First-principles data

crystal, symmetry, case, theory, remark, smallest-magnitude principal value of the ¹⁴N hyperfine tensor [MHz], ¹⁴N principal hyperfine coupling constant (middle by magnitude) [MHz], largest-magnitude principal value of the ¹⁴N hyperfine tensor [MHz], part of the ¹⁴N hyperfine constant a_iso due to core-electron spin polarization [MHz]
β-Si3N4, P63/m, "Ge on N's site, charge +2, spin 1/2, on the N site with 3 Si at a mean 1.73 Å, about C1 symmetry, nucleus: N with 3 Si at 1.71 to 1.74 Å, 2.95 Å from the atom with the most spin", HSE06, this charge is never the stable one, 8.78, 8.93, 20.7, -3.79
wurtzite GaN, P63mc, "Na on Ga's site, charge +1, spin 3/2, about C3v symmetry, nucleus: N with 3 Ga at 1.94 to 1.96 Å and 1 Na at 2.23 Å, with the most spin, mean of 3 alike", HSE06, -, -3.41, -3.43, 31.8, -12.0
AlN, -, "H(i)-V(N) complex, charge +1, spin 1/2, about C1 symmetry, nucleus: N with 4 Al at 1.86 to 1.89 Å, 1.86 Å from the atom with the most spin, mean of 2 alike", HSE06, this charge is never the stable one, 14.5, 14.7, 21.6, -1.93